Within PBEsol ΔSCF on r2SCAN+rVV10 geometries, a Cl atom (bonded to Cl) of intact adsorbed Cl2 on fluorinated monoclinic HfO2(001), with 7.6 bridging F per nm² (coverage 0.95 per nm²) (remark: its lab check passed, but had no case like this; one of several forms of this termination; the surface is metastable, as it has a lower form; less sure, as electrons probably drifted into a level that the hole pulls down) is found to have a Cl 2p3/2 binding energy (referenced to the vacuum level of the adsorbate-free surface, calibrated to one measured line) of 205.74 eV.